compound  symmetry  system  theory  bond length r(H–O) in the defect centre [Å]  H...O separation between the hydrogen of the defect and the closest acceptor it points towards [Å]
hafnium zirconate (HfZrO4)  Pc, No. 7  titanium–hydrogen complex (Ti(Hf)–H(i)), C1-symmetric defect in the 0 charge state, polar orthorhombic host with alternating hafnium and zirconium (001) planes  HSE06 at r2SCAN's lattice  0.968  2.088